{"compound": "(Li, Ta)-codoped w-GaN with Li on 16.7% and Ta on 16.7% of cation sites", "system": "fully relaxed, single Ga32Li8Ta8N48 SQS", "method": "LDA", "remark": "not checked against measurements; the gap is narrow, which makes responses unsure", "stiffened longitudinal acoustic velocity along c [km s⁻¹]": 5.31}